* AlN, Ir_Al defect, q = +2, defect density 1×10²⁰ cm⁻³, without phonon-carrier scattering: r²SCAN + T-matrix and Boltzmann transport (remark: this method missed its lab check on dopants that give free carriers; the defect's scattering is probably a little low) κ_L (⊥ c, 300 K) 98.2 W/(m K), c-axis lattice thermal conductivity κ_L at 300 K 102 W/(m K)
* 4H-SiC in P63mc, hexagonal, Pd_Si defect, 4H, Si(h) site, charge state -1, 3 unpaired electrons, free-carrier scattering neglected, defect concentration 1×10²⁰ cm⁻³: PBEsol (partly with r²SCAN force constants) + T-matrix and Boltzmann transport (remark: the same calculation in r2SCAN missed its lab check on dopants that give free carriers; the defect's scattering is probably a little low; leaves out scattering by the defect's spin or reorientation; from a small supercell, whose images affect the defect strongly) κ_L (⊥ c, 300 K) 159 W/(m K), c-axis lattice thermal conductivity κ_L at 300 K 140 W/(m K)
* corundum (Al2O3), H_O defect, H relaxed into a vacancy–H_i-like complex with q = -1, phonon–electron scattering omitted, directional avg.: r²SCAN + T-matrix and Boltzmann transport (remark: this method missed its lab check on dopants that give free carriers; the defect's scattering is probably a little low) κ_L at 300 K with 1 × 10¹⁷ defects/cm³ 39.5 W/(m K), lattice component of the thermal conductivity at 300 K with 1 × 10¹⁸ defects per cm³ 39.4 W/(m K), phonon thermal conductivity at 300 K and a defect density of 1 × 10¹⁹ cm⁻³ 38.0 W/(m K), k_ph (300 K, defect conc. 1e20 cm⁻³) 30.0 W/(m K), κ_L at 300 K with 1 × 10²¹ defects/cm³ 15.0 W/(m K)
* cubic BN, H_i defect, zero net charge, N↑ − N↓ = 1: HSE06 (partly with r²SCAN force constants) + T-matrix and Boltzmann transport (remark: the same calculation in r2SCAN missed its lab check; leaves out scattering by the defect's spin or reorientation; from a small supercell, whose images affect the defect strongly) κ_L at 300 K with 1 × 10¹⁷ defects/cm³ 904 W/(m K), lattice component of the thermal conductivity at 300 K with 1 × 10¹⁸ defects per cm³ 896 W/(m K), phonon thermal conductivity at 300 K and a defect density of 1 × 10¹⁹ cm⁻³ 831 W/(m K), k_ph (300 K, defect conc. 1e20 cm⁻³) 573 W/(m K), κ_L at 300 K with 1 × 10²¹ defects/cm³ 273 W/(m K)
* GaP, B_P defect, q = -2, defect density 1×10²⁰ cm⁻³, without phonon-carrier scattering: HSE06 (partly with r²SCAN force constants) + T-matrix and Boltzmann transport (remark: the same calculation in r2SCAN missed its lab check on dopants that give free carriers; the defect's scattering is probably a little low) LTC at 300 K with the defect modelled solely by changes in interatomic force constants 84.4 W/(m K)
* InP, Sb_In defect, charge state +1, 1 unpaired electron, free-carrier scattering neglected, defect concentration 1 × 10²⁰ cm⁻³: PBEsol (partly with r²SCAN force constants) + T-matrix and Boltzmann transport (remark: the same calculation in r2SCAN missed its lab check on dopants that give free carriers; leaves out scattering by the defect's spin or reorientation; from a small supercell, whose images affect the defect strongly) LTC at 300 K with the defect modelled solely by its mass difference ΔM 50.3 W/(m K)
* ZnInGaO4 in R3m, rhombohedral, Sb_Zn defect, ordered cell, defect charge +3, defect density 1e20 cm⁻³, scattering by free carriers not included: PBEsol (partly with r²SCAN force constants) + T-matrix and Boltzmann transport (remark: the same calculation in r2SCAN missed its lab check on dopants that give free carriers; the defect's scattering is probably a little low; the real, disordered material conducts heat much less well) κ_L (⊥ c, 300 K) 18.7 W/(m K), c-axis lattice thermal conductivity κ_L at 300 K 14.7 W/(m K)
* c-In2O3, Cu_In defect, +2 charge state on the S6 indium site, excluding phonon scattering by free carriers: r²SCAN + T-matrix and Boltzmann transport (remark: this method missed its lab check on dopants that give free carriers; the defect's scattering is probably a little low; sensitive to a small gap between the defect's levels) κ_L at 300 K with 1 × 10¹⁷ defects/cm³ 13.4 W/(m K), lattice component of the thermal conductivity at 300 K with 1 × 10¹⁸ defects per cm³ 13.4 W/(m K), phonon thermal conductivity at 300 K and a defect density of 1 × 10¹⁹ cm⁻³ 13.3 W/(m K), k_ph (300 K, defect conc. 1e20 cm⁻³) 12.1 W/(m K), κ_L at 300 K with 1 × 10²¹ defects/cm³ 7.81 W/(m K)
* beta-Si3N4 in P63/m, Er on Si's site, charge -1, no free-carrier scattering, averaged over directions: r²SCAN + T-matrix and Boltzmann transport (remark: this method missed its lab check on dopants that give free carriers; the defect's scattering is probably a little low; this method makes the pure crystal's conductivity far too high) κ_L at 300 K with 1 × 10¹⁷ defects/cm³ 203 W/(m K), lattice component of the thermal conductivity at 300 K with 1 × 10¹⁸ defects per cm³ 188 W/(m K), phonon thermal conductivity at 300 K and a defect density of 1 × 10¹⁹ cm⁻³ 130 W/(m K), k_ph (300 K, defect conc. 1e20 cm⁻³) 49.1 W/(m K)
* Ge, Ca_Ge defect, 1E20 defects/cm3 of charge -2, Ca shifted off its lattice site (interstitial-like, adjacent vacancy), phonon scattering by carriers not included: PBEsol (partly with r²SCAN force constants) + T-matrix and Boltzmann transport (remark: the same calculation in r2SCAN missed its lab check on dopants that give free carriers; from a small supercell, whose images affect the defect strongly; the host's gap nearly or wholly closes in this functional; rough, as an atom is too loosely held to be harmonic; sensitive to a small gap between the defect's levels) lattice thermal conductivity at 300 K with a boundary scattering length of 20 nm 4.54 W/(m K), lattice thermal conductivity at 300 K with a boundary scattering length of 100 nm 6.99 W/(m K), lattice thermal conductivity at 300 K with a boundary scattering length of 1000 nm 9.92 W/(m K)
* rutile SnO2, Hf_Sn defect, charge state 0, defect concentration 1×10²⁰ cm⁻³, orientational average: PBEsol (partly with r²SCAN force constants) + T-matrix and Boltzmann transport (remark: the same calculation in r2SCAN missed its lab check) LTC at 300 K with the defect modelled solely by its mass difference ΔM 35.1 W/(m K), LTC at 300 K with the defect modelled solely by changes in interatomic force constants 35.8 W/(m K)
* cubic BAs in F-43m, Sn on B's site, charge +1, no free-carrier scattering: r²SCAN + T-matrix and Boltzmann transport (remark: this method missed its lab check on dopants that give free carriers) κ_L at 300 K with 1 × 10¹⁷ defects/cm³ 1420 W/(m K), lattice component of the thermal conductivity at 300 K with 1 × 10¹⁸ defects per cm³ 1190 W/(m K), phonon thermal conductivity at 300 K and a defect density of 1 × 10¹⁹ cm⁻³ 533 W/(m K), k_ph (300 K, defect conc. 1e20 cm⁻³) 139 W/(m K), κ_L at 300 K with 1 × 10²¹ defects/cm³ 42.6 W/(m K)
* zinc-blende AlAs in F-43m, N on As's site, neutral, 1e20 defects/cm³: HSE06 (partly with r²SCAN force constants) + T-matrix and Boltzmann transport (remark: the same calculation in r2SCAN missed its lab check) lattice thermal conductivity at 300 K with a boundary scattering length of 20 nm 6.84 W/(m K), lattice thermal conductivity at 300 K with a boundary scattering length of 100 nm 15.0 W/(m K), lattice thermal conductivity at 300 K with a boundary scattering length of 1000 nm 30.9 W/(m K)
* GaAs, Gd_Ga defect, defect conc. 1E20/cm³, charge 0: HSE06 (partly with r²SCAN force constants) + T-matrix and Boltzmann transport (remark: the same calculation in r2SCAN missed its lab check; from a small supercell, whose images affect the defect strongly) lattice thermal conductivity at 300 K with a boundary scattering length of 20 nm 5.52 W/(m K), lattice thermal conductivity at 300 K with a boundary scattering length of 100 nm 9.99 W/(m K), lattice thermal conductivity at 300 K with a boundary scattering length of 1000 nm 14.9 W/(m K)
* zinc blende GeSi, Sb_Si defect, ordered host, defect in charge state +1, excluding free-carrier scattering: PBEsol (partly with r²SCAN force constants) + T-matrix and Boltzmann transport (remark: the same calculation in r2SCAN missed its lab check on dopants that give free carriers; the real, disordered material conducts heat much less well) κ_L at 300 K with 1 × 10¹⁷ defects/cm³ 108 W/(m K), lattice component of the thermal conductivity at 300 K with 1 × 10¹⁸ defects per cm³ 104 W/(m K), phonon thermal conductivity at 300 K and a defect density of 1 × 10¹⁹ cm⁻³ 84.4 W/(m K), k_ph (300 K, defect conc. 1e20 cm⁻³) 49.0 W/(m K), κ_L at 300 K with 1 × 10²¹ defects/cm³ 19.5 W/(m K)
* monoclinic HfO2 in P21/c, monoclinic, substitutional vanadium on the Hf site, charge state +1, free-carrier scattering neglected, defect concentration 1 × 10²⁰ cm⁻³, directionally averaged: PBEsol (partly with r²SCAN force constants) + T-matrix and Boltzmann transport (remark: the same calculation in r2SCAN missed its lab check on dopants that give free carriers; the host's anharmonic force constants fit less well than usual) LTC at 300 K with the defect modelled solely by its mass difference ΔM 12.4 W/(m K)
* ZnO, Cd_Zn defect, uncharged defects, mean over crystal directions: r²SCAN + T-matrix and Boltzmann transport (remark: this method missed its lab check) κ_L at 300 K with 1 × 10¹⁷ defects/cm³ 48.1 W/(m K), lattice component of the thermal conductivity at 300 K with 1 × 10¹⁸ defects per cm³ 47.7 W/(m K), phonon thermal conductivity at 300 K and a defect density of 1 × 10¹⁹ cm⁻³ 44.8 W/(m K), k_ph (300 K, defect conc. 1e20 cm⁻³) 33.8 W/(m K), κ_L at 300 K with 1 × 10²¹ defects/cm³ 17.0 W/(m K)
* MgO, N_i defect, q = -1, defect density 1×10²⁰ cm⁻³, without phonon-carrier scattering: r²SCAN + T-matrix and Boltzmann transport (remark: this method missed its lab check on dopants that give free carriers; the defect's scattering is probably a little low; rough, as an atom is too loosely held to be harmonic) κ_L (300 K, massless defect, IFC perturbation only) 35.3 W/(m K)
* InN, Al_In defect, defect conc. 1E20/cm³, charge 0: r²SCAN + T-matrix and Boltzmann transport (remark: this method missed its lab check) κ_L (⊥ c, 300 K) 63.4 W/(m K), c-axis lattice thermal conductivity κ_L at 300 K 67.8 W/(m K)
* Si, Ga_Si defect, q = -1, defect density 1×10²⁰ cm⁻³, without phonon-carrier scattering: r²SCAN + T-matrix and Boltzmann transport (remark: this method missed its lab check on dopants that give free carriers) lattice thermal conductivity at 300 K with a boundary scattering length of 20 nm 14.0 W/(m K), lattice thermal conductivity at 300 K with a boundary scattering length of 100 nm 28.4 W/(m K), lattice thermal conductivity at 300 K with a boundary scattering length of 1000 nm 48.5 W/(m K)
* baddeleyite (ZrO2), oxygen monovacancy (V_O), O site with CN = 3, q = +2, defect conc. 1E20/cm3, excl. free-carrier scattering, direction-averaged: r²SCAN + T-matrix and Boltzmann transport (remark: this method missed its lab check on dopants that give free carriers; the defect's scattering is probably a little low; the host's anharmonic force constants fit less well than usual; a lower structure may have been missed; this charge state may not be the stable one) lattice thermal conductivity at 300 K with a boundary scattering length of 20 nm 4.52 W/(m K), lattice thermal conductivity at 300 K with a boundary scattering length of 100 nm 6.42 W/(m K), lattice thermal conductivity at 300 K with a boundary scattering length of 1000 nm 8.34 W/(m K)
* cubic BP, Li_i defect, defect charge +1, carrier-phonon scattering not included: PBEsol (partly with r²SCAN force constants) + T-matrix and Boltzmann transport (remark: the same calculation in r2SCAN missed its lab check on dopants that give free carriers) κ_L at 300 K with 1 × 10¹⁷ defects/cm³ 495 W/(m K), lattice component of the thermal conductivity at 300 K with 1 × 10¹⁸ defects per cm³ 493 W/(m K), phonon thermal conductivity at 300 K and a defect density of 1 × 10¹⁹ cm⁻³ 476 W/(m K), k_ph (300 K, defect conc. 1e20 cm⁻³) 378 W/(m K), κ_L at 300 K with 1 × 10²¹ defects/cm³ 200 W/(m K)
* ZnSe, Mg_Zn defect, zero net charge: HSE06 (partly with r²SCAN force constants) + T-matrix and Boltzmann transport (remark: the same calculation in r2SCAN missed its lab check) κ_L at 300 K with 1 × 10¹⁷ defects/cm³ 17.5 W/(m K), lattice component of the thermal conductivity at 300 K with 1 × 10¹⁸ defects per cm³ 17.5 W/(m K), phonon thermal conductivity at 300 K and a defect density of 1 × 10¹⁹ cm⁻³ 17.4 W/(m K), k_ph (300 K, defect conc. 1e20 cm⁻³) 16.1 W/(m K), κ_L at 300 K with 1 × 10²¹ defects/cm³ 11.1 W/(m K)
* rutile GeO2 in P42/mnm, tetragonal, N_O defect, charge state -1, free-carrier scattering neglected, defect concentration 1 × 10²⁰ cm⁻³, directionally averaged: r²SCAN + T-matrix and Boltzmann transport (remark: this method missed its lab check on dopants that give free carriers; the defect's scattering is probably a little low) LTC at 300 K with the defect modelled solely by changes in interatomic force constants 51.2 W/(m K)